Calculated properties

La2VIr3P4 (P-4m2) was studied in r2SCAN, where its log-log slope of magnetic moment versus volume equals 1.01 and its B equals 158 GPa.